Computed values

Formula & Symmetry & Method & Computed E_gap [eV] \\
\hline
CmPN2 & C2/c, #15 & HSE & 1.89 \\
(NH4)2C4O4 & P21/c & HSE & 4.19 \\
CsMgP & P4/nmm, #129 & HSE & 1.96 \\
F6NaRuTl & P312, #149 & r²SCAN & 0.57 \\